Computed values

At the r2SCAN+U level, Zr2MoO4(PO4)2 (space group C2/c) shows a density of 3.12 g/cm³.
According to r2SCAN+rVV10, γ-magnesium orthogermanate has a density of 4.42 g/cm³ and a cohesive energy of 5.35 eV/atom. Experiment gives it a density of 4.389 g/cm³ (spinel, single crystal, 298 K).
According to r2SCAN+U, CoRuO₄ (space group I4₁md) has a density of 6.46 g/cm³, an energy above competing phases of 35 meV/atom and a states at Fermi level of 0.41 per eV per atom.
At the r²SCAN level, PuHf₂O₆ (space group P2₁/c) shows a density of 10.57 g/cm³, an energy above competing phases of 63 meV/atom and a cohesive energy of 7.33 eV/atom.
At the GGA-PBEsol level, Rh2TiAl (space group Fm-3m) shows a density of 8.42 g/cm³ and a states at Fermi level of 0.79 per eV per atom.
According to r²SCAN, Ag4CoO4 (space group P42/nmc) has a density of 5.14 g/cm³, a cohesive energy of 3.33 eV/atom and a states at Fermi level of 0.25 per eV per atom.
At the r²SCAN level, Ba₂EuBiO₆ (space group R3̄) shows a density of 7.47 g/cm³, an energy above competing phases of -95 meV/atom and a cohesive energy of 5.03 eV/atom.
According to r2SCAN+rVV10, Be₄SeF₆ (space group F4̄3m) has a density of 2.19 g/cm³, an energy above competing phases of 118 meV/atom and a cohesive energy of 5.08 eV/atom.
According to GGA-PBE, NaGd₂BS₅ (space group I4/mcm) has a density of 4.68 g/cm³, an energy above competing phases of 117 meV/atom and a cohesive energy of 4.74 eV/atom.
At the r²SCAN level, Fe3CoRh4 (space group Im-3m) shows a density of 9.95 g/cm³, an energy above competing phases of 0 meV/atom, a cohesive energy of 5.24 eV/atom and a states at Fermi level of 0.54 per eV per atom.
According to r²SCAN, RbFeF₃ (space group P4/mmm) has a density of 4.55 g/cm³, an energy above competing phases of 10 meV/atom and a cohesive energy of 4.28 eV/atom.
At the GGA-PBE level, MoSi2-type Zr₂Pd (space group I4/mmm) shows a density of 7.91 g/cm³, a cohesive energy of 5.86 eV/atom and a states at Fermi level of 0.70 per eV per atom. Measurements on Zr2Pd (amorphous) find a density of 7.85 g/cm³ (melt-spun metallic glass, nominal composition).
At the r2SCAN+U level, In₂Cr₂O₇ (space group I4̄) shows a density of 6.21 g/cm³ and an energy above competing phases of 82 meV/atom.
According to r2SCAN+rVV10, FrPbI3 (space group Pnma) has a density of 5.92 g/cm³ and an energy above competing phases of -24 meV/atom.
At the r²SCAN level, Co₃Pd (space group P6₃/mmc) shows a density of 9.89 g/cm³, a cohesive energy of 4.56 eV/atom and a states at Fermi level of 0.444 per eV per atom.
At the GGA-PBE level, Cs₂Tl (space group Fm3̄m) shows a density of 3.53 g/cm³, an energy above competing phases of 141 meV/atom, a cohesive energy of 1.09 eV/atom and a states at Fermi level of 0.34 per eV per atom.